DFT results

crystal & symmetry & case & method & remark & result \\
\hline
Al$_{2}$O$_{3}$/Al$_{0.25}$Ga$_{0.75}$N(0001) stack & - & Al atom (bonded to 3 N at 1.80 to 1.82 Å; 2.4 Å from the defect's centre; 3.3 Å into the Al0.25Ga0.75N from the interface at the Ga face (0001) of Al0.25Ga0.75N) at an N vacancy (charge +3; 4.0 Å into the Al0.25Ga0.75N from the interface at the Ga face (0001) of Al0.25Ga0.75N) in a stack & HSE06 ΔSCF & atoms' shifts narrowly missed their lab check; one small model of the interface; the glass has partly ordered; the frozen core made Al's shifts 12% off in test molecules & change in the same atom's Al 2p binding energy on introducing the defect 1.90 eV \\
As-terminated In$_{0.5}$Ga$_{0.5}$As(001)/Al$_{2}$O$_{3}$ heterostructure & - & Al atom (bonded to 4 O at 1.72 to 1.84 Å; bonded to the added O; 1.0 Å into the amorphous Al2O3 from the interface) at an As dangling bond (backed by one Al, one Ga and one In) with O in place of the As (charge 0; 0.7 Å into the In0.5Ga0.5As from the interface) in a stack & PBEsol ΔSCF on HSE06 geometries & atoms' shifts narrowly missed their lab check; one small model of the interface; the alloy is an ordered stand-in; the frozen core made Al's shifts 12% off in test molecules & change in the same atom's Al 2p binding energy on introducing the defect -0.19 eV; initial-state term of ΔE$_{B}$(Al 2p) relative to the same atom in the defect-free model -0.65 eV; Al 2p chemical shift due to final-state effects, relative to the same atom in the defect-free system 0.46 eV \\
B3 AlAs & - & vacancy–Te complex (Vac$_\text{Al}$–Te$_\text{As}$), charge -2, atom: Al with 3 As at 2.45 Å and 1 Te at 2.63 Å, 2.6 Å from the defect & PBEsol ΔSCF on r²SCAN geometries & such values missed their lab check, which had only other elements; one k-point can split like atoms by about 0.3 eV & ΔE$_{B}$(Al 2p) relative to the perfect crystal -0.41 eV \\
alpha-Al2O3 & R-3c & Hf on Al's site next to a vacancy of O, charge -3, atom: Al with 3 O at 1.93 to 2.35 Å and 1 Hf at 2.51 Å, 1.3 Å from the defect & HSE06 ΔSCF on r²SCAN geometries & such values missed their lab check, which had only other elements & ΔE$_{B}$(Al 2p) relative to the perfect crystal -3.74 eV \\
Al$_{2}$O$_{3}$/GaN(0001) stack & - & Al atom (bonded to 1 H at 1.61 Å and 3 O at 1.71 to 1.80 Å; bonded to the added H; 4.3 Å into the amorphous Al2O3 from the interface at the Ga face (0001) of GaN) at interstitial H (charge -1; 3.3 Å into the amorphous Al2O3 from the interface at the Ga face (0001) of GaN) in a stack & r²SCAN ΔSCF on HSE06 geometries & atoms' shifts narrowly missed their lab check; one small model of the interface; the glass has partly ordered; includes a wider rearrangement of the stack; the frozen core made Al's shifts 12% off in test molecules & core-level shift (CLS) of Al 2p from its mean binding energy inside the pristine (defect-free) amorphous Al$_{2}$O$_{3}$ -0.19 eV \\
amorphous InGaZn$_{4}$O$_{7}$ with an amorphous Al$_{2}$O$_{3}$ overlayer & - & Al atom (bonded to 3 O at 1.72 to 1.82 Å and 1 N at 1.90 Å; bonded to the added N; 0.6 Å into the amorphous InGaZn4O7 from the interface) at an O vacancy with added N (charge -1; 0.9 Å into the amorphous InGaZn4O7 from the interface) in a stack & HSE06 ΔSCF & atoms' shifts narrowly missed their lab check; one small model of the interface; the frozen core made Al's shifts 12% off in test molecules; includes this model's interface dipole & core-level shift (CLS) of Al 2p from its mean binding energy inside the pristine (defect-free) amorphous Al$_{2}$O$_{3}$ -1.19 eV \\
wurtzite AlN & P6$_{3}$mc, No. 186 & Al antisite on the N site (Al$_\text{N}$), charge +4, atom: Al with 4 N at 2.05 to 2.14 Å and 5 Al at 2.45 to 2.49 Å, part of the defect & PBEsol ΔSCF on r²SCAN geometries & such values missed their lab check, which had only other elements; metastable, as the same atoms form a lower defect & ΔE$_{B}$(Al 2p) relative to the perfect crystal 3.06 eV \\
amorphous Al2O3 between TaN(001) electrodes & - & Al atom (bonded to 6 O at 1.83 to 2.06 Å; 5.4 Å into the amorphous Al2O3 from the electrode's outer plane) in a stack & LAK ΔSCF on r²SCAN geometries & atoms' shifts narrowly missed their lab check; one small model of the interface; the stack has a lower, rebuilt form; the shift's zero is unsure by a few tenths of an eV; the frozen core made Al's shifts 12% off in test molecules & core-level shift (CLS) of Al 2p from its mean binding energy in amorphous Al$_{2}$O$_{3}$ between 3 and 5.5 Å from the metal 0.55 eV \\
rhombohedral LaAlO$_{3}$ & R$\bar{3}$c, No. 167 & H–vacancy complex (H$_\text{i}$–Vac$_\text{Al}$), charge -2, atom: Al with 6 O at 1.81 to 1.93 Å, 3.8 Å from the defect & PBEsol ΔSCF on r²SCAN geometries & such values missed their lab check, which had only other elements & ΔE$_{B}$(Al 2p) relative to the perfect crystal -0.49 eV \\
hexagonal La2O3 & P-3m1 & Al on La's site next to interstitial O, charge -2, atom: Al with 4 O at 1.77 to 1.82 Å, part of the defect & HSE06 ΔSCF on r²SCAN geometries & such values missed their lab check, which had only other elements & Al 2p core-level binding energy shift relative to substitutional Al on the La site in charge state 0 -0.25 eV \\